First-principles data

We ran PET-OMAD-S (machine-learned potential) on Ag2Se (#63) and found that its energy relative to the P212121 structure is 27.17 meV/atom.